{"formula": "Co₂InSc", "sg": "Pmma", "case": "double counting: fixed, bands: r2scan, kelvin: 600", "xc": "r²SCAN+DMFT at 600 K with a fixed double counting", "remark": "with mostly assumed scattering", "paramagnetic-state electron thermal conductivity at 600 K from dynamical mean-field theory [W/m-K]": 20.2}
{"formula": "Ca₃Gd₄NaNbO₂₈Ta₄Ti₃", "sg": "P2/m", "xc": "r2SCAN meta-GGA", "K0 [GPa]": 173}